DFT results

r²SCAN+rVV10 predicts that the (100) surface of Li2TiSiO5 (P4/nmm) has a depth of the valence band maximum below the vacuum level in semilocal DFT of 6.41 eV and an electron affinity at the semilocal level of 2.56 eV.
r²SCAN+rVV10 predicts that the sillenite-type GaBi12O20 (301) surface has a surface energy of 0.7 J/m2.
r²SCAN+rVV10 predicts that neutral V_Ga in Bi2GaBa (Cccm, orthorhombic) (Ga-rich growth conditions) has a formation energy of 0.0 eV.
DFT (r2SCAN) predicts that half-Heusler SnPdZr has a rigidity modulus of 62 GPa and an elastic modulus (E) of 160 GPa.
DFT (r2SCAN) gives the ZrLa2O5 (013) surface (Pnma, orthorhombic) a surface energy of 1.0 J/m2.
DFT (r2SCAN) predicts that the AlPd2Mg (102) surface (P4/mmm, tetragonal) has a WF of 4.5 eV.
DFT (r2SCAN) gives TaAgCs2Se4 (Fddd, orthorhombic) a calculated minimum vertical gap between the valence and conduction bands of 2.56 eV.
DFT (r2SCAN) gives the Ga2GeSe (110) surface (I-42d, tetragonal) an ionization potential (IP) of 5.1 eV.
DFT (r2SCAN) predicts that InPd4Sb (Pnma, orthorhombic) has a formation enthalpy of -0.5 eV atom⁻¹.
the study of adsorption in HSE06 (starting from r²SCAN's structures) predicts that the delafossite GaCuO2 (01-12) surface has a HSE06 adsorption energy of OH of 1.11 eV.
G₀W₀@r²SCAN (with r²SCAN's spin-orbit coupling added) gives Rb2TiO3 (Cmce) a calculated direct bandgap Eg,dir (G0W0 with SOC) of 6.66 eV and a calculated offset of the smallest direct gap above the band gap in G0W0 with SOC of 0.03 eV.
DFT (r2SCAN) gives Mo3Ta3N4 (P4mm, tetragonal) a magnetic moment per atom of 0.0 Bohr magnetons per atom.
DFT (r2SCAN) predicts that the Ag2Mg3 (10-17) surface (R-3m, rhombohedral) has a surface energy of 0.9 J/m2.
DFT (r2SCAN) predicts that Al4InTi5 (P4/mmm, tetragonal) has a theoretical density of 4.61 g/cm³, a signed distance to the hull of all other phases (positive above) of 6 meV per atom, an atomization energy per atom of 4.42 eV atom⁻¹ and a density of states at the Fermi level of 0.79 per eV per atom.
DFT (r2SCAN) gives Al5Cu (P4/mmm, tetragonal) a volume per atom of 15 Å³ per atom.
RPBE gives the (010) surface of Gd2Ni2In (Cmmm) a RPBE-calculated hydrogen adsorption energy ΔE_H* of -0.663 eV, a CO adsorption energy (RPBE) of -1.64 eV and a H adsorption energy minus CO adsorption energy (RPBE) of 0.98 eV.